GW (G0W0 from PBEsol) gives cubic CsPbBr3 [Pm-3m] a calculated direct gap E<sub>g</sub>,dir of 2.763 eV.

DFT-PBE predicts that TmAg2B2C [I4/mmm] has an atomic volume of 14 Å³ per atom.